Calculated properties

YNi3Rh2 (P6/mmm) | DFT-PBE (remark: doubtful: the cell and its end members may not have kept one structure) | YNi5–YRh5 mixing energy (P6/mmm endmembers as reference) 12.65 meV per atom